| Compound | Symmetry | System | Functional | Remark | Result | lab value |
|---|---|---|---|---|---|---|
| Ta2WRu | P4/mmm | +3% uniaxial strain along [110], other dimensions held | PET-OMat-S (machine-learned potential) | - | strain energy per atom 16.79 meV/atom; uniaxial stress (+ tensile, − compressive) 10.55 GPa | - |
| monoclinic ordered YSc<sub>0.5</sub>In<sub>0.5</sub>N<sub>2</sub> | Cm, #8 | -2.25% uniaxial strain along [100] | PET-OMAD-S (machine-learned potential) | - | strain energy per atom 5.878 meV/atom; uniaxial stress (+ tensile, − compressive) -6.394 GPa | - |
| tetragonal ordered Sn<sub>0.25</sub>Si<sub>0.25</sub>Ge<sub>0.5</sub> | I-42d, #122 | - | GFN1-xTB (tight binding) | - | atomic volume 25.2 A^3/atom | - |
| orthorhombic SnCdO<sub>3</sub> | - | - | SevenNet-l3i5 (machine-learned potential) | - | energy per atom referenced to the C2/m structure -54.99 meV/atom | - |
| monoclinic In<sub>3</sub>As<sub>2</sub>Sb | P2/m, #10 | - | r2SCAN meta-GGA | - | atomic volume 24.8 A^3/atom | - |
| ZnSiS3 | R3c | +2% uniaxial strain along [0001], other dimensions held | HSE06@PBE | doubtful: the step to a band edge, which was taken from another method's bands, may not hold here | computed minimum direct band gap 1.013 eV | - |
| monoclinic tantalum niobium oxide (TaNbO<sub>5</sub>) | Pm, #6 | - | DFT (PBEsol) | doubtful | hole effective mass (harmonic mean over directions) 2.191 m0 | - |
| rhombohedral ordered In<sub>0.5</sub>Ga<sub>0.5</sub>Se<sub>0.5</sub>Te<sub>0.5</sub> | R3m, #160 | -3% biaxial strain in the (0001) plane | PET-OMAD-S+D3(BJ) (machine-learned potential) | without LO-TO splitting | top zone-centre optical mode 266 cm^-1 | - |
| PtCu2Al3 | Fmm2 | - | EAM (force field) | - | G<sub>VRH</sub> 18.07 GPa; Hill Young's modulus E<sub>H</sub> 50.60 GPa; Poisson's ratio (Voigt–Reuss–Hill average) 0.400; isotropic aggregate V<sub>P</sub> 3.780 km s⁻¹; transverse elastic wave velocity in the polycrystal 1.544 km s⁻¹; Debye temperature (elastic) 212.3 K | - |
| D022 Al<sub>3</sub>Nb | I4/mmm, #139 | +0.75% biaxial strain in the (001) plane | MS2 | - | electronic density of states near the Fermi level (within about 0.2 eV) 0.122 states/eV per atom; strain energy per atom 1.863 meV/atom; ⟨σ<sub>∥</sub>⟩ (tension positive) 2.469 GPa | - |
| cubic PtAu<sub>4</sub> intermetallic | Im-3m, #229 | - | DFT-LDA | doubtful | electronic density of states near the Fermi level (within about 0.2 eV) 0.466 states/eV per atom | - |
| tetragonal tantalum vanadium nitride (TaVN) | P4/nmm, #129 | - | PET-OMAD-S (machine-learned potential) | - | single-crystal elastic constant C44 129.3 GPa; Poisson's ratio (Voigt–Reuss–Hill average) 0.260; isotropic aggregate V<sub>P</sub> 6.283 km s⁻¹; transverse elastic wave velocity in the polycrystal 3.579 km s⁻¹; Debye temperature (elastic) 527.3 K | - |
| cubic GdPtHgMg intermetallic | F-43m, #216 | at 1.5 GPa | DFT (PBE) | - | a-axis lattice constant 6.958 Å; theoretical density 11.38 g/cm³; ⟨d<sub>NN</sub>⟩ 3.013 Å; minimum first-shell distance around Gd 3.013 Å; distance from Gd to its farthest first-shell neighbor 3.013 Å; dilatation ΔV/V -1.774 % | - |
| α-cristobalite SiO<sub>2</sub> | - | - | PBE0 | - | computed E<sub>gap</sub> 8.07 eV | SiO2 (amorphous, fused silica): band gap 8.9 eV |
| orthorhombic Si<sub>4</sub>CGe<sub>3</sub> | Amm2, #38 | -3% uniaxial strain along [100] | PET-OMAD-S (machine-learned potential) | - | atomic volume 17.7 A^3/atom | - |
| orthorhombic hafnium tin oxide (Hf<sub>2</sub>SnO<sub>6</sub>) | Immm, #71 | - | LDA (VWN) | - | computed minimum direct band gap 1.756 eV | - |